{"formula": "the reaction Ru(C6H6)(chd)* + O* → Ru(cyclo[CCHCHCHCHCH])(chd)* + OH* on Ru(0001)", "case": "chd: 1,3-cyclohexadiene", "xc": "RPBE//rev-vdW-DF2", "transition-state energy relative to the separately adsorbed reactants [eV]": 1.51}
{"formula": "the reaction CHCHCHCHCHCC* + O* → CCHCHCHCHCC* + OH* on Mo(110)", "xc": "optB88-vdW//rev-vdW-DF2", "remark": "the same calculation in rev-vdW-DF2 missed its lab check", "transition-state energy relative to the separately adsorbed reactants [eV]": 1.61}
{"formula": "reaction Ir(C2H4)2(acac)* + O* → Ir(CH3C(O)CC(CH3)O)(C2H4)2* + OH* on Ir(211)", "case": "acac: acetylacetonate", "xc": "rev-vdW-DF2", "remark": "this method missed its lab check", "transition-state energy relative to the separately adsorbed reactants [eV]": 1.64}
{"formula": "the reaction Rh(CH2CHCH2)(CO)2* + O* → Rh(CH2CHCH)(CO)2* + OH* on Rh(111)", "xc": "optB88-vdW//rev-vdW-DF2", "remark": "the same calculation in rev-vdW-DF2 missed its lab check", "transition-state energy relative to the separately adsorbed reactants [eV]": 1.57}